First-principles data

- Cs2Mg2PSb (space group P4mm): GW (G0W0@r2SCAN) calculated smallest direct gap 2.053 eV
- Pb2SnS3 (space group Immm), +1.5% biaxial strain in the (010) plane: SG4 energy relative to the unstrained cell 5.266 meV/atom, mean in-plane stress, positive in tension 2.241 GPa
- Mg5CdTe2SSe3 (space group Pmm2): HSE06 calculated band gap 0.6 eV
- Al1 Cu1 Hf1 (space group P4/nmm): HSE06 volume 17 Å³ per atom